Calculated properties

Task: estimate the HSE06 result for neutral antisite indium on the gold sublattice (3-fold site) in Ca3Au4Zn2In2 [#164] (supercell of 33 atoms).
Answer: average DOS within approximately ±0.4 eV of the Fermi level 0.397 states/eV per atom